DFT results

| formula | symmetry | case | method | result |
|---|---|---|---|---|
| RuGe2 | C2/m | - | DFT (LDA) | electronic density of states near the Fermi level (within about 0.2 eV) 0.239 states/eV per atom |
| GaHfNbTi | No. 99 | with the lattice vectors of HfTiNbSn | PET-MAD-S 1.6 (machine-learned potential) | c11 87.97 GPa; c12 91.01 GPa; c13 74.46 GPa; c33 122.8 GPa; c44 45.03 GPa |
| Ba2CuFeO3S | No. 129 | -3.6% biaxial strain in (100), no Poisson relaxation | mBEEF | electronic density of states near the Fermi level (within about 0.4 eV) 0.140 states/eV per atom; spin polarisation near the Fermi level -44.73 %; largest atomic spin magnetic moment 3.984 μ_B |
| AlAs2In5P4 | No. 156 | - | SevenNet-l3i5 (machine-learned potential) | frequency of the lowest Γ-point optical mode (negative values denote imaginary frequencies) 32.41 cm^-1 |
| Ca2GaNi3 | No. 166 | - | DFT-HSE06 | volume per atom 16 Å³/atom |
| Au2NpSi2 | No. 139 | - | DFT-HSE06 | calculated bandgap energy 0.0 eV |
| HfS4Sn | No. 12 | +3% (100) biaxial strain | rev-vdW-DF2 | electronic density of states near the Fermi level (within about 0.2 eV) 0.138 states/eV per atom; ΔE vs. the undeformed cell 16.30 meV per atom; average in-plane normal stress (+ tensile, − compressive) 3.743 GPa |
| Cl6NaSbSr | No. 149 | - | BLYP | G_VRH 7.32 GPa; Hill-averaged Young's modulus 19.77 GPa; c11 36.28 GPa; c12 21.89 GPa; c13 16.26 GPa |